Computed values

Task: estimate the r2SCAN+rVV10 result for the reaction HfCp(OMe)3 → C8H13HfO3* + H* (by C-H scission, with the H going to the surface's N; HfCp(OMe)3 = (cyclopentadienyl)trimethoxohafnium) on pristine TiN(100) (lateral cell area: 1.16 nm²) (remark: crowded by its periodic images).
Answer: Bader partial charge on the reacting Ti atom in the transition-state structure 1.79 e, Bader partial charge on the reacting N atom in the transition-state structure -1.75 e, Bader partial charge on the reacting C atom in the transition-state structure -0.56 e and Bader partial charge on the reacting H atom in the transition-state structure 0.36 e

Task: estimate the RPBE ΔSCF on r2SCAN+rVV10 geometries result for a Si atom (in H4NSi3; bonded to 2 H and N, and to Ru of the surface) of reacted trisilylamine (split into H4NSi3 (on O and Ru) and 5 × H (on Ru)) on Ru(0001), with a quarter layer of O in hcp hollows (2×2) (coverage 0.99 per nm²) (remark: not checked against measurements; other products may be lower).
Answer: vacuum-referenced Si 2p3/2 BE shift (adsorbate-free substrate's work function added) from the gas-phase SiH₃(NSi₂H₆) value for Si with bonds to 3 H and N -2.38 eV

Task: estimate the r2SCAN+rVV10 result for a free-standing (110) film of 10 cation layers cut from zinc blende (F-43m) AlN (hkl for a 4.4 × 4.4 × 4.4 Å cell, 2×2 in-plane cell, +5 H₂O per face per 54 Å²) (remark: not checked against measurements).
Answer: surface relaxation of the metal-layer spacing d_1,2 compared with the bulk crystal (first layer outermost, mean of both surfaces) 5.6 %, surface relaxation of the metal-layer spacing d_2,3 compared with the bulk crystal (first layer outermost, mean of both surfaces) -2.1 %, surface relaxation of the metal-layer spacing d_3,4 compared with the bulk crystal (first layer outermost, mean of both surfaces) 1.0 %, surface relaxation of the metal-layer spacing d_4,5 compared with the bulk crystal (first layer outermost, mean of both surfaces) -0.5 % and surface relaxation of the metal-layer spacing d_5,6 compared with the bulk crystal (first layer outermost, mean of both surfaces) 0.4 %

Q: What does rev-vdW-DF2//r2SCAN+rVV10 give for the reaction MoF6 → MoF5* + F* (with one of the surface's OH pulled off it and onto the Mo, so that the unit has no bond to the surface) on a-MoO₃ with 4.1 OH/nm² (Mo native oxide model) (lateral cell area: 1.46 nm²) (remark: not checked against measurements; a product has no bond to the surface, and might desorb; one patch of a glass that a learned potential made)?
A: The ΔE_rxn (separated reactants → adsorbed products) is -0.49 eV.